Computed values

PbMgPuO6 [P-31c] was studied in DFT (r2SCAN), where its Vzz(O) equals 6.81 ×10²¹ V/m², its asymmetry parameter of the electric field gradient at O equals 0.59, its O quadrupolar coupling magnitude equals 4.22 MHz and its frequency of the uppermost O NQR line equals 1.19 MHz.

Within r2SCAN+rVV10, Ag2ZnBr2Cl2 [Pmn2_1] is found to have an electron occupation of the 3p subshell per chlorine atom of 5.6 and a Cl 3p-band center vs. VBM (occupied states) of -2.67 eV.

Tl2Sm2NpS6 [C2/m] was studied in r2SCAN+rVV10, where its formation enthalpy equals -1.72 eV atom⁻¹.

Within DFT (r2SCAN), Ca3RhIn2 [C2/c] is found to have an Im ε_inter at ħω = 0.5 eV of 45, an Im ε_inter at ħω = 0.75 eV of 35, an Im ε_inter at ħω = 1 eV of 26, an Im ε_inter at ħω = 1.25 eV of 21, an Im ε_inter at ħω = 1.5 eV of 20 and an Im ε_inter at ħω = 2 eV of 16.